Calculated properties

- gaseous AgI: PBE0-D3(BJ) central-atom-to-ligand Ag-I distance 2.561 Å, q_IAO of the central Ag 0.50 e, q_Bader(Ag), central atom 0.39 e